Q: What does MACE-MPA-0 (machine-learned potential) give for Cs2ZrBr3I3 (space group R3m) (+2% biaxial strain in the (0001) plane)?
A: The strain-induced change in total energy is 1.431 meV/atom and the average in-plane normal stress (+ tensile, − compressive) is 0.234 GPa.

Q: What does r2SCAN meta-GGA give for Cd3Hg2S2Te3 (space group Cm) (biaxially strained by +3% in the (001) plane, cell otherwise fixed) (remark: doubtful: it includes the strain energy of another functional's geometry)?
A: The strain-induced change in total energy is -18.71 meV/atom.

Q: What does PET-OMat-S (machine-learned potential) give for ordered Ge0.25Si0.75O2 (space group C2/m) (+0.5% (001) biaxial strain)?
A: The strain-induced change in total energy is 0.657 meV/atom and the average in-plane normal stress (+ tensile, − compressive) is 2.499 GPa.

Q: What does SevenNet-0 (machine-learned potential) give for 3C-BaRuO3 (-1% uniaxial deformation along [111])?
A: The strain-induced change in total energy is 0.761 meV/atom and the uniaxial stress σ (positive in tension) is -1.790 GPa.

Q: What does MEAM (force field) give for hcp Y (+0.75% uniaxial deformation along [11-20])?
A: The strain-induced change in total energy is 0.349 meV/atom and the uniaxial stress σ (positive in tension) is 0.450 GPa.

Q: What does DFT (PBEsol) give for Ru2GaP (space group P2_1) (-1% uniaxial deformation along [001])?
A: The strain-induced change in total energy is 0.776 meV/atom and the uniaxial stress σ (positive in tension) is -1.788 GPa.

Task: estimate the PET-OMAD-S (machine-learned potential) result for Ni4B3 (space group Pnma) (-1.6% biaxial strain in the (010) plane).
Answer: strain-induced change in total energy 3.992 meV/atom and average in-plane normal stress (+ tensile, − compressive) -5.217 GPa

Task: estimate the CHGNet 0.3.0 (machine-learned potential) result for PdNiGeSi (space group P2_1/m) (biaxially strained by +4.5% in the (001) plane, cell otherwise fixed) (remark: doubtful: it relaxed to a cell whose proportions differ from the given one's by over 8%).
Answer: strain-induced change in total energy 39.82 meV/atom and average in-plane normal stress (+ tensile, − compressive) 8.708 GPa

Q: What does PET-MAD-S 1.6 (machine-learned potential) give for Pd3Nb2Se8 (space group Pbam) (+2% (001) biaxial strain)?
A: The strain-induced change in total energy is 2.325 meV/atom and the average in-plane normal stress (+ tensile, − compressive) is 0.860 GPa.

Task: estimate the MACE-MPA-0 (machine-learned potential) result for Ga3V3N8 (space group P-6) (-1.6% uniaxial strain along [11-20]).
Answer: strain-induced change in total energy 0.553 meV/atom and uniaxial stress σ (positive in tension) -0.841 GPa

Task: estimate the SevenNet-0 (machine-learned potential) result for CoCuZn4Hg4 (space group Cmm2) (-3.6% uniaxial deformation along [100]).
Answer: strain-induced change in total energy 5.163 meV/atom and uniaxial stress σ (positive in tension) -2.248 GPa

Q: What does DFT (PBEsol) give for Ge3Si3N8 (space group Pm) (-3% biaxial strain in the (001) plane, other dimensions held)?
A: The strain-induced change in total energy is 32.32 meV/atom and the average in-plane normal stress (+ tensile, − compressive) is -15.60 GPa.